{"compound": "alpha-Al2O3", "space_group": "R-3c", "system": "Ca on Al's site next to Y on Al's site, charge 0, spin 1/2, about C1 symmetry, nucleus: Ca with 6 O at 2.04 to 2.47 Å, part of the defect, 2.47 Å from the atom with the most spin", "method": "PBEsol on HSE06 geometries", "remark": "the isotropic part lacks core polarization", "isotropic ⁴³Ca hyperfine coupling a [MHz]": 2.53, "axial ⁴³Ca hyperfine coupling b (A∥ = a + 2b) [MHz]": -1.17}